DFT results

Crystal & Space group & System & Functional & Remark & Substitution energy [eV] \\
\hline
AlSb & F-43m & Bi substituting for Al, 1 in 27 & DFT-PBEsol & doubtful & 1.38 \\
CoPd2Al3 & P4/mmm & Ru substituting for Co, 1 in 4 & DFT-r2SCAN & - & -0.64 \\
CaLaIr & Pnma, no. 62 & Hf_Ca center, 1 in 8 & vdW-DF-C09 & doubtful: it includes the strain energy of another functional's geometry & 0.70 \\
Zn3Se2Te & Imm2, no. 44 & Sb_Se center, 1 in 10 & DFT-HSE06 & doubtful: it includes the strain energy of another functional's geometry & 2.81 \\
Ba4Ta2O9 & P63/m & In substituting for Ta, 1 in 4 & DFT-HSE06 & doubtful: it includes the strain energy of another functional's geometry & 10.33 \\
CdSn3Se4 & P4/mmm, no. 123 & Ge_Sn center (site 2 of 2), 1 in 12 & PET-MAD-S 1.6 (machine-learned potential) & doubtful: the cells may differ in a second way, such as a distortion that only some of them made, so their differences needn't come from the stated change & 0.40 \\
LaTi2O6 & I-42m, no. 121 & Sr_La center, 1 in 4 & DFT (LDA) & doubtful: it includes the strain energy of another functional's geometry & 3.17 \\
MgMo2Si2 & P4/mbm, no. 127 & W_Mo center, 1 in 12 & DFT-r2SCAN & - & 0.68 \\
zinc blende MgSe & - & Cr_Mg center, 1 in 27 & PET-OMat-S (machine-learned potential) & - & 2.64 \\
ZrMo2VS8 & Pmm2, no. 25 & Te_S center (next to 2 Mo and 1 V), 1 in 16 & rVV10 & - & 0.99 \\
Y2ZrO5 & C2/c, no. 15 & N_O center (site 3 of 3), 1 in 20 & DFT-HSE06 & - & 5.46 \\
W3MoCu2Al10 & P4/mmm & Zn substituting for Al (next to 6 Al, 2 Cu, 1 Mo and 3 W), 1 in 20 & PET-MAD-S 1.6 (machine-learned potential) & - & 0.68 \\
L12 TiPt3 & Pm-3m & Ta substituting for Ti, 1 in 8 & MS-B86bl & doubtful: it includes the strain energy of another functional's geometry & 1.16 \\
Zr8In2C3N3 & P-3m1, no. 164 & Hf_Zr center (next to 6 C), 1 in 24 & DFT-HSE06 & - & -0.06 \\
CoNi2Sb & P4/mmm & Pb substituting for Sb, 1 in 8 & PET-MAD-S 1.6 (machine-learned potential) & - & 1.23 \\
Zn3STe2 & C222, no. 21 & Cd_Zn center (next to 4 Te), 1 in 12 & SevenNet-l3i5 (machine-learned potential) & - & 0.14 \\